Computed values

| Crystal | Space group | Method | Remark | Magnetic moment per atom [μB per atom] |
|---|---|---|---|---|
| BiNb7Mo4O32 | P1 | HSE06 hybrid DFT | - | 0.00 |
| CdZnAsI | Pna2_1 | r²SCANh | - | 0.00 |
| SrTcO3 | Pnma | HSE06 hybrid DFT | - | 0.00 |
| Pt2AuSe6 | C2/m | r2SCAN meta-GGA | - | 0.00 |
| Hf5In7Ga5Sn3 | F222 | DFT-LDA | - | 0.00 |
| K3Pd8Hg | P6_3/mmc | r2SCAN meta-GGA | - | 0.00 |
| Ra3H | P6_322 | r2SCAN meta-GGA | - | 0.21 |
| Ba5ScNb15O23F2 | I4mm | r2SCAN meta-GGA | - | 0.00 |
| Zn2Ge3O8 | Cmc2_1 | r2SCAN meta-GGA | - | 0.00 |
| PbZr23Sn8O64 | P-42m | r2SCAN meta-GGA | - | 0.00 |
| LiHf8Ti16C16S12 | R3m | r2SCAN meta-GGA | the magnetic order is undecided | 0.00 |
| MnF2 | I41/amd | r²SCAN+U | - | 0.00 |
| BaCuSi | Immm | r2SCAN meta-GGA | - | 0.00 |
| rock-salt ZrN | Fm-3m | DFT (PBEsol) | - | 0.00 |
| Rb3Ta3W13S32 | P-6 | r2SCAN meta-GGA | - | 0.00 |
| Nb3Cu2Bi2 | P4/mmm | r2SCAN meta-GGA | - | 0.00 |
| BeNiP2O7 | C2 | r²SCAN+U | - | 0.00 |
| Cs2Li2SeS | P2_1/m | HSE06 hybrid DFT | - | 0.00 |
| ThAl2 | P6/mmm | r2SCAN meta-GGA | - | 0.00 |
| Ti2Ag3C | P-3m1 | r2SCAN meta-GGA | - | 0.00 |
| GdBi15Te15Se16S | P1 | r²SCAN+rVV10 | the magnetic order is undecided | 0.15 |
| LaYO3 | R3c | HSEsol | - | 0.00 |
| Zr6Pd2Au | I4/mmm | r2SCAN meta-GGA | - | 0.00 |
| NaLa10Ru4Rh6Si9 | I4mm | r2SCAN meta-GGA | the magnetic order is undecided | 0.06 |